## Mo(110)/w-Al0.67Sc0.33N(0001)/Mo(110) capacitor in short circuit, 8 cation planes thick, ordered alloy with zigzag chains of the rarer cation, bcc Mo strained to fit the film, abrupt single-domain model, with 1/3 H added for each outermost cation at its top interface, polarized toward the top interface
LDA on r2SCAN+rVV10 geometries results
remark: not checked against measurements; includes any change in the interface's reconstruction
energy change from the stoichiometric interface (relative to H2 at 0 K, uncorrected): -0.82 eV per H added

## MFM capacitor at V = 0 (film: Pca21 ZrO2 (001), both electrodes: Mo (110)), 8 cation planes thick, bcc Mo strained to fit the film, abrupt single-domain model, polarization counted from cubic fluorite, with 1/2 H added for each outermost cation at its top interface, polarized away from the top interface
r2SCAN+rVV10 results
remark: not checked against measurements; includes any change in the interface's reconstruction
energy change from the stoichiometric interface (relative to H2 at 0 K, uncorrected): -0.44 eV per H added

## MFM capacitor at V = 0 (film: Pca21 HfO2 (001), both electrodes: W (110)), 8 cation planes thick, bcc W strained to fit the film, abrupt single-domain model, polarization counted from cubic fluorite, with 1/2 H added for each outermost cation at its top interface, polarized toward the top interface
PBEsol with a finer k-mesh on r2SCAN+rVV10 geometries results
remark: not checked against measurements; includes any change in the interface's reconstruction
energy change from the stoichiometric interface (relative to H2 at 0 K, uncorrected): -0.71 eV per H added

## ferroelectric o-phase (Pca21) Hf0.5Zr0.5O2 (001) layer between two grounded O-terminated RuO2 (100) contacts, 8 cation planes thick, ordered alloy, rutile RuO2 strained to fit the film, abrupt single-domain model, polarization counted from cubic fluorite, with 1/2 H added for each outermost cation at its top interface, polarized away from the top interface
r2SCAN+rVV10 results
remark: not checked against measurements; an energy is sensitive to spin; the reference film became distorted at an interface; includes any change in the interface's reconstruction
energy change from the stoichiometric interface (relative to H2 at 0 K, uncorrected): -1.39 eV per H added